First-principles data

| Crystal | Symmetry | Method | Transverse sound velocity v_t of the polycrystalline aggregate [km s⁻¹] | θ_D from the mean sound velocity [K] |
|---|---|---|---|---|
| SnPb5Ge6Si8 | Pm | PET-MAD-S 1.6 (machine-learned potential) | 2.279 | 252.9 |
| CrMo3 | Fm-3m | MACE-MPA-0 (machine-learned potential) | 3.351 | 457.5 |
| Mn2CoIrSi2 | Pmc2_1 | PET-OMat-S (machine-learned potential) | 2.868 | 405.5 |
| ZrTi3Pd4Sn4 | P-43m | MACE-MPA-0 (machine-learned potential) | 2.244 | 274.5 |
| Y2AgAuTi4O12 | Pm | MACE-MPA-0 (machine-learned potential) | 2.291 | 334.8 |
| Zn6TeS2Se3 | C2 | PET-OMAD-S+D3(BJ) (machine-learned potential) | 2.316 | 278.1 |
| Ta5SbAs3 | Cm | PET-OMAD-S (machine-learned potential) | 2.353 | 293.6 |
| Si5C3 | P-43m | PET-OMat-S (machine-learned potential) | 6.532 | 919.2 |